Calculated properties

## bare Cu(111), reaction Rh(acac)3 → Rh(acac)2* + acac* (Rh(acac)3 = tris(acetylacetonato)rhodium), 1.48 nm² cell, gas at 10 Pa
transition-state theory on rev-vdW-DF2//r2SCAN+rVV10 results
remark: this method missed its lab check on sticking probabilities; a lower, reacted state exists; with estimated vibrations
log10 of the rate constant of the reaction from the adsorbed state in s⁻¹ (250 °C): 3.5

## amorphous HfO2 with 6.7 OH per nm², reaction O-[C4H12NSi]* + Hf(OiPr)4 → O-Hf(OiPr)3* + [C4H12NSi]OiPr (Hf(OiPr)4 = tetraisopropoxohafnium) at a full inhibitor layer of bis(dimethylamino)dimethylsilane (bound by SiMe2(NMe2)2 + H* → SiC4H12N* + C2H7N; 1.7 per nm²), 1.19 nm² cell, gas at 10 Pa
transition-state theory on rev-vdW-DF2//r2SCAN+rVV10 results
remark: not checked against measurements; crowded by its periodic images; one patch of a glass that a learned potential made; with estimated vibrations
log10 of the rate constant of the reaction from the adsorbed state in s⁻¹ (250 °C): -8.8

## clean (110) facet of W, reaction [C6H5N]H* + LaCp3 → [C6H5N]La(C5H5)2* + CpH (LaCp3 = tris(cyclopentadienyl)lanthanum) at a full inhibitor layer of aniline (bound by aniline → C6H6N* + ½ H2; 2.7 per nm²), cell footprint 1.48 nm², gas pressure set to 10 Pa
transition-state theory on rev-vdW-DF2//r2SCAN+rVV10 results
remark: not checked against measurements; with estimated vibrations
log10 of the rate constant of the reaction from the adsorbed state in s⁻¹ (250 °C): -1.7

## amorphous SiO2 with 4.1 OH per nm², reaction O-H* + HfCl4 → O-HfCl3* + HCl at a full inhibitor layer of octylphosphonic acid (bound by OctPO3H2 + OH* → PC8H18O3* + H2O; 4.1 per nm²), less one molecule per cell,, 1.45 nm² cell, gas at 10 Pa
transition-state theory on optB88-vdW//r2SCAN+rVV10 results
remark: not checked against measurements; from a constrained structure, not a true saddle; one patch of a glass that a learned potential made; the reference layer relaxed to a lower form; the slab has a lower form; the top may be a constrained point on the way into the layer; with estimated vibrations
log10 of the rate constant of the reaction from the adsorbed state in s⁻¹ (250 °C): 7.2